{"compound": "Pb4SnSTe4", "space_group": "R3m", "method": "PBEsol", "mh* (harmonic average over directions) [mₑ]": 0.101, "G_VRH [GPa]": 28.33, "modulus of elasticity (Hill average) [GPa]": 70.92, "second-order elastic constant C11 [GPa]": 84.05, "second-order elastic constant C12 [GPa]": 22.84}
{"compound": "Cd2Mg4S5O", "space_group": "Cm", "method": "r2SCAN", "mh* (harmonic average over directions) [mₑ]": 0.584, "largest normal-mode wavenumber at the simulation cell's Brillouin-zone center [cm^-1]": 492.4, "ΔH_mix relative to CdMg2O3 (P3m1) and CdMg2S3 (P3m1) [meV atom⁻¹]": 47.03}
{"compound": "Al2CO", "space_group": "I-42d", "method": "mBEEF", "mh* (harmonic average over directions) [mₑ]": 1.349}
{"compound": "MgGa2SnN4", "space_group": "I-42m", "method": "r2SCAN+D3(BJ)-ATM", "mh* (harmonic average over directions) [mₑ]": 0.429}
{"compound": "CsRb2Na3As2", "space_group": "R-3m", "method": "r2SCAN+SOC", "remark": "doubtful", "mh* (harmonic average over directions) [mₑ]": 1.431}
{"compound": "BaGaNbO5", "space_group": "C2/c", "method": "r2SCAN+D3(BJ)", "mh* (harmonic average over directions) [mₑ]": 2.845}
{"compound": "Si2TeS3", "space_group": "Cm", "method": "LDA", "mh* (harmonic average over directions) [mₑ]": 1.556, "largest normal-mode wavenumber at the simulation cell's Brillouin-zone center [cm^-1]": 587.0}
{"compound": "LiNbPtHg", "space_group": "F-43m", "method": "LDA", "mh* (harmonic average over directions) [mₑ]": 0.257, "G_VRH [GPa]": 58.56, "modulus of elasticity (Hill average) [GPa]": 158.1, "second-order elastic constant C11 [GPa]": 209.4, "second-order elastic constant C12 [GPa]": 158.0}